Sc3Fe2Co7 in No. 166 / r²SCAN / formation energy per atom: -0.22 eV per atom
WMn2B4 in No. 71 / r²SCAN / formation energy per atom: -0.39 eV per atom
LaAg(IO3)4 in No. 9 / r2SCAN+rVV10 / formation energy per atom: -0.91 eV per atom
Au3GaAl2 in P21/m / r²SCAN / formation energy per atom: -0.34 eV per atom
double perovskite Sr2YReO6 / r²SCAN / formation energy per atom: -2.90 eV per atom
Sc4InC2S in No. 187 / r²SCAN / formation energy per atom: -1.11 eV per atom
Tl2CeS2Br2 in No. 139 / r2SCAN+rVV10 / formation energy per atom: -1.31 eV per atom
Ti3CBi in No. 63 / r²SCAN / formation energy per atom: -0.59 eV per atom
Y2RuRhZn in No. 44 / r²SCAN / formation energy per atom: -0.58 eV per atom
Sr3Ca2Au2 in C2/m / r²SCAN / formation energy per atom: -0.51 eV per atom
CaLa2GeO6 in No. 148 / r²SCAN / formation energy per atom: -3.11 eV per atom
Sr2RhIrAl4 in Amm2 / r²SCAN / formation energy per atom: -0.70 eV per atom
CuNiI4 in No. 5 / r2SCAN+U+rVV10 / formation energy per atom: -0.11 eV per atom
Y3Al5 in Pnma / r²SCAN / formation energy per atom: -0.51 eV per atom
Ca2As2Te in No. 139 / r2SCAN+rVV10 / formation energy per atom: -1.20 eV per atom
Sc8RhCu2 in No. 12 / r²SCAN / formation energy per atom: -0.32 eV per atom